DFT results

* the reaction MoCl4* → MoCl3* + Cl* on Mo(111): harmonic transition-state theory on rev-vdW-DF2 (remark: this method missed its lab check on barriers; it probably has a faster way to split; the saddle is mainly another motion than the bond's breaking; further bonds break past the saddle) log10 of the rate constant of the forward reaction in s⁻¹ at 200 °C 11.5, log10 of the rate constant of the forward reaction in s⁻¹ at 300 °C 11.6, log10 of the rate constant of the forward reaction in s⁻¹ at 400 °C 11.7, log10(k_rev/s⁻¹) at 300 °C, per site at unit coverages -7.3, common logarithm of the reaction probability per molecule striking the surface from the gas at 300 °C 0.0
* neutral Si atom interacting with a neutral Cl atom in vacuum, lowest-energy electronic solution found, head-on encounter, energy as ECM: scalar-relativistic LDA (remark: not checked against measurements) apsis of the collision at 1 eV 1.514 Å, apsis of the collision at 3 eV 1.464 Å, apsis of the collision at 10 eV 1.346 Å, apsis of the collision at 30 eV 1.169 Å, apsis of the collision at 100 eV 0.898 Å, apsis of the collision at 300 eV 0.634 Å
* Ba3CrN3 [P6_3/m], at the r2SCAN equilibrium geometry: HSE06 + Boltzmann transport with a constant mean free path (remark: not checked against measurements; the structure isn't fully relaxed) [ρ(B) − ρ(0)]/ρ(0) (orbital, B ⊥ J, mean of three axes, Bλ = 100 T nm) 0.58 %, [ρ(B) − ρ(0)]/ρ(0) (orbital, B ⊥ J, mean of three axes, Bλ = 1000 T nm) 45 %, three-axis-averaged longitudinal orbital magnetoresistance at Bλ = 100 T·nm 0.38 %, three-axis-averaged longitudinal orbital magnetoresistance at Bλ = 1000 T·nm 24 %
* unsupported (011) nanosheet comprising 10 cationic layers of m-HfO2 (P21/c), nothing adsorbed on either face: r²SCAN+rVV10 (remark: not checked against measurements) average Bader charge per cation in cation layer 1 from each surface, both sides averaged 2.58 e, average Bader charge per cation in cation layer 2 from each surface, both sides averaged 2.64 e, average Bader charge per cation in cation layer 3 from each surface, both sides averaged 2.65 e, average Bader charge per cation in cation layer 4 from each surface, both sides averaged 2.65 e, average Bader charge per cation in cation layer 5 from each surface, both sides averaged 2.65 e
* MgO with the sodium chloride structure, (111) epilayer with -2% biaxial strain, sp. gr. R-3m, pseudocubic a ≤ b ≤ c: DFT-LDA (remark: the same calculation in r2SCAN+rVV10 missed its lab check; r2SCAN+rVV10 missed a lab check of how strain shifts anatase's soft mode) soft-mode frequency (E ∥ a) 444 1/cm, soft-mode frequency along the b axis 444 1/cm, wavenumber of the soft transverse optical phonon polarised along c 444 1/cm, Δε_soft/ε_ion along a 0.67, ratio of the soft-mode dielectric strength to the ionic permittivity along b 0.67, soft-mode fraction of the ionic dielectric tensor component ε_ion,cc 0.67
* gas-phase dissociative ionization e⁻ + SiMe3(NH2) → SiMe3⁺ + NH2 + 2 e⁻: B2GP-PLYP-D3(BJ)//ωB97X-D3(BJ) (remark: not checked against measurements) minimum energy thermochemically required for the reaction at 0 K 10.74 eV
* HfO2 on InGa3Zn2O8 (both amorphous), O atom (bonded to 2 Ga at 1.90 to 2.06 Å, 1 Hf at 2.17 Å and 1 In at 2.29 Å; 0.9 Å into the amorphous InGa3Zn2O8 from the interface) in a stack: hybrid DFT (HSE06) (remark: one small model of the interface) oxygen partial atomic charge (IAO scheme, ground state) -0.78 e
* hydroxylated monoclinic ZrO2(-111), with 4.5 bridging OH per nm², reaction O-HfCl3* + H2O → O-HfCl2(OH)* + HCl (co-reactant's ligand exchange; following O-H* + HfCl4 → O-HfCl3* + HCl; the grafted Hf is bonded to two O and one OH of the surface), 1.33 nm² cell: rev-vdW-DF2//r²SCAN+rVV10 (remark: not checked against measurements) binding energy before reaction (negative if bound) -1.25 eV, energy of the separated products relative to the separated reactants 0.41 eV, ΔE_rxn from the separated reactants to the separated products, at the most favourable site found 0.08 eV
* shorted capacitor of wurtzite Al0.67Sc0.33N (0001) on Ti-ended TiN(111) and under Al(111), 8 cation planes thick, ordered alloy with zigzag chains of the rarer cation, rock-salt TiN and fcc Al strained to fit the film, abrupt single-domain model, at the bottom electrode: PBEsol on r²SCAN+rVV10 geometries (remark: the same calculation in r2SCAN+rVV10 missed its lab check; the bottom electrode is strained by up to 5.6%; an electrode reconstructed; includes any change in the interface's bonding) n-type SBH difference between polarization states (away from minus toward the electrode) -1.07 eV
* gaseous InMe3(NH3): PBE0-D3(BJ) magnitude of the dipole moment 4.11 D, HOMO level -6.45 eV, theoretical H-L gap 5.65 eV, E_ZPE 375.6 kJ/mol, standard molar entropy at 298 K 443 J/(mol K), harmonic frequency of the mode with the highest IR intensity 1138 1/cm
* one excess Y atom in hydrogenated a-SiN at 20 at.% H, charge state 0, averaged over the lowest-energy site in each cell: DFT (r2SCAN) (remark: this method missed its lab check; the glass is a bond-switching model; the guest binds to a flaw of the glass in some cells) minimum interatomic distance to Y 2.27 Å
* SnF2Br⁺ formation from gas-phase SnF3Br (e⁻ + SnF3Br → SnF2Br⁺ + F + 2e⁻): r²SCAN-D4//ωB97X-D3(BJ) (remark: not checked against measurements) minimum energy thermochemically required for the reaction at 0 K 13.86 eV
* amorphous In-Ga-Zn-O (In:Ga:Zn = 3:1:2), In atom (bonded to 6 O at 2.13 to 2.40 Å), sample 7, generated by quenching, no defect introduced: r²SCAN with semicore states (remark: such values missed their lab check, which had only other elements; a learned potential made the glass) nuclear quadrupole interaction constant C_Q(¹¹⁵In) 217 MHz
* Co/Si-terminated CoSi(100) with one Si atom in the outermost plane replaced by Cu: rev-vdW-DF2 (remark: this method missed its lab check on pure metals) solute segregation energy (zero at the corresponding site 4.4 Å deep, negative where this site is more stable) 0.04 eV
* tantalum arsenide (TaAs) [I4_1md], freestanding 1.24-nm-diameter nanowire oriented along the [100] direction, wire stoichiometry Ta12As12, 24 atoms in the 1D unit cell, temperature 300 K, axial current flow: RPBE on rescaled r²SCAN geometries (remark: not checked against measurements; partly reconstructed from the ideal cut; its moments gain little, and may vanish with more k-points) Sharvin conductance at a Fermi-level offset of -0.2 eV 2.21 G₀, Sharvin conductance at a Fermi-level offset of -0.1 eV 2.69 G₀, Sharvin conductance at a Fermi-level offset of +0.1 eV 2.61 G₀, Sharvin conductance at a Fermi-level offset of +0.2 eV 4.54 G₀
* fluorine ingress at the Al/Ni-terminated (110) face of NiAl, 1.4 × 10¹⁴ F atoms/cm², migration from the most favorable site no deeper than 2.15 Å to the most favorable one 2.15–4.3 Å deep: r²SCAN+rVV10 on rescaled rev-vdW-DF2 geometries (remark: not checked against measurements) overall barrier height excluding zero-point energy 0.44 eV